Computed values

* HCl on clean Mo(110), non-dissociative adsorption, θ = 0.89 nm⁻²: rev-vdW-DF2 (remark: at best metastable, as a reacted form is lower in r2SCAN+rVV10) shortest bond from adsorbate Cl to surface Mo 2.68 Å